Simulation summary

Crystal; Space group; Case; Functional; Ionization energy [eV]
TlCdFBr₂; P2₁/m, no. 11; two-dimensional crystal, 1 layer; rev-vdW-DF2; 6.76
Zn₂NBr(100) slab; Pna2₁, no. 33; 15.5 Å film; hybrid DFT (HSE06); 6.33